First-principles data

Calculations on AgTiGe₂ in P4/nmm (at the lattice parameters of HfAgGe₂) with r²SCAN yield an average nearest-neighbor distance of 2.758 Å and a mean Ti-site bond distance (CN = 12) of 2.989 Å.

With r²SCAN, we obtain for SnNi₂Sb in P6̄m2 a reflectivity R(λ = 589 nm) of 52.92 %, a n(589 nm) of 2.624, a k at 589 nm of 3.026, a n(193 nm) of 1.112 and a k at 193 nm of 2.110.

Calculations on FeZnGe2O6 in R3 with PET-OMat-S (machine-learned potential) yield a G_Hill of 51.29 GPa, an aggregate Young's modulus Y (VRH) of 138.7 GPa, an elastic stiffness coefficient c11 of 303.8 GPa, an elastic stiffness coefficient c12 of 134.8 GPa, an elastic stiffness coefficient c13 of 81.20 GPa and an elastic stiffness coefficient c33 of 228.7 GPa.

With SOGGA, we obtain for Pb4Zn2Se3Te3 in C2/m (at 4.5 GPa) a volume of 25.0 Å³ per atom.

Calculations on Cr₄V₂C₃N₃ in P3m1 with PET-OMat-S (machine-learned potential) (remark: without LO-TO splitting) yield a maximum zone-center phonon frequency (no LO-TO splitting) of 780 1/cm.

With r²SCAN, we obtain for Al₅Co₂Ti in I4/mmm a bulk elastic modulus of 141 GPa.

Calculations on NbB₄ in Immm with PBEsol (remark: without LO-TO splitting) yield a maximum zone-center phonon frequency (no LO-TO splitting) of 822 1/cm.

Calculations on Y₈P₄TeSe₃ in Imm2 (at 0.5 GPa) with PET-OMat-S (machine-learned potential) yield a volume of 24.1 Å³ per atom.

Calculations on YPtP in P-6m2 with LAK yield an electronic density of states near the Fermi level (within about 0.2 eV) of 0.356 states/eV per atom and an average Fermi velocity of 5.323 10⁵ m/s.

Calculations on Fr2AsOF5 in I4mm (-1.6% uniaxial strain along [110]) with MVS yield a calculated lowest direct band-gap energy E_dir of 4.664 eV.

With HSE06, we obtain for Ga₂F₃ in C2/m a calculated bandgap of 3.20 eV.

Calculations on γ-molybdenum monocarbide with LDA yield a volume of 9.9 Å³ per atom.

Calculations on Cu6SnMoS8 in F-43m (+1.8% shear strain between [110] and [001]) with HSE06 (remark: doubtful) yield an electron band mass of 1.97 mₑ.

Calculations on CoVGe₂ in P4/nmm ((001) plane strained biaxially by -0.5%) with HSE06 yield an electronic density of states near the Fermi level (within about 0.2 eV) of 0.406 states/eV per atom, an energy relative to the unstrained structure of 0.588 meV atom⁻¹ and an average of the two in-plane principal stresses (tension taken as positive) of -1.655 GPa.

Calculations on AlAgBaF₆ in P312 (at 6 GPa) with r²SCAN yield a lattice parameter a of 5.690 Å, a mass per unit volume of 4.860 g/cm^3, an average nearest-neighbor distance of 1.939 Å, a shortest F nearest-neighbour distance of 1.795 Å, a maximum first-shell bond length around fluorine of 1.795 Å and a ΔV/V_0 of -9.327 %.

With r²SCAN+D3(BJ), we obtain for MoSe2 in P-6m2 (at 1.5 GPa) a volume of 21.5 Å³ per atom.

With PET-OMat-S (machine-learned potential), we obtain for NiCo₆Fe₂Lu₃ in R3̄m a bulk elastic modulus of 121 GPa.

Calculations on B1 indium phosphide (+2.4% uniaxial deformation along [110]) with GAM yield an electronic density of states near the Fermi level (within about 0.2 eV) of 0.590 states/eV per atom, an average Fermi velocity of 5.898 10⁵ m/s and a longitudinal stress in uniaxial tension (+) or compression (−) of 2.057 GPa.

With r²SCAN, we obtain for Yb₄As₂O in I4/mmm a formation enthalpy of -2.21 eV per atom.

Calculations on Cu₂NaRbH₄ in F4̄3m with r²SCAN-L yield an electron band mass of 0.55 mₑ.

Calculations on PbZnSeTe in P3m1 with r²SCAN yield a volume of 32.7 Å³ per atom.

With PBEsol, we obtain for Al₂Fe₅V in R3̄m (remark: doubtful) a volume of 11.1 Å³ per atom.

Calculations on TaCoSi in P42/mmc with LDA yield an electronic density of states near the Fermi level (within about 0.4 eV) of 0.673 states/eV per atom.

With r²SCAN, we obtain for Cu₈AuPd₅ in Amm2 (at 5 GPa) a lattice parameter a of 4.002 Å, a b-axis lattice constant of 4.005 Å, a cell length c of 22.40 Å, a mass per unit volume of 11.45 g/cm^3, an average nearest-neighbor distance of 2.492 Å and a shortest Cu nearest-neighbour distance of 2.423 Å.